When C on O's site next to F on O's site in monoclinic ZrO2 (P21/c) (charge 0, spin 1/2, on the O site with 4 Zr at a mean 2.21 Å and the O site with 3 Zr at a mean 2.09 Å, about C1 symmetry, nucleus: Zr with 5 O at 2.03 to 2.30 Å, 1 C at 2.20 Å and 1 F at 2.35 Å, 2.2 Å from the atom with the most spin) is calculated with r2SCAN on HSE06 geometries (remark: this charge is never the stable one; the sign means little, as η is near 1), the ⁹¹Zr quadrupole coupling constant CQ is -40.4 MHz.